Simulation summary

DFT (r2SCAN) predicts that Na3Au(S2O3)2·2H2O (P21/c) has an average QTAIM atomic volume of Na of 8.8 Å3, an average QTAIM atomic volume of Au of 32.0 Å3, an average QTAIM atomic volume of H of 2.3 Å3, an average QTAIM atomic volume of S of 16.6 Å3 and an average QTAIM atomic volume of O of 17.9 Å3.
DFT (r2SCAN) predicts that Na4Np3TiS8 (R-3m) has an average QTAIM atomic volume of Na of 9.4 Å3, an average QTAIM atomic volume of Np of 20.5 Å3, an average QTAIM atomic volume of Ti of 11.2 Å3 and an average QTAIM atomic volume of S of 31.6 Å3.